Simulation summary

- BPSG dielectric containing three boron and two phosphorus atoms per 14 silicon atoms (represented by Si₂₈B₆P₄O₇₅), reaction B-O + HBr → B-Br + H-O of one molecule with one B-O bond, single reactive B–O bond (1.37 Å, chosen for low TS energy), attacked B coordinated to 3 O, leaving O coordinated to 1 B and 1 Si, making 118° with the bond, in the post-reaction structure: r²SCAN+rVV10 (remark: the glass is a bond-switching model; the attacked bond doesn't fully break) d(B–O) between the attacked and leaving atoms 1.59 Å, d(B–Br) between the attacked atom and the Br from the molecule 2.09 Å, internuclear distance r from the transferred H to the Br of the attacking molecule 2.81 Å, distance between the leaving O and the transferred H 0.98 Å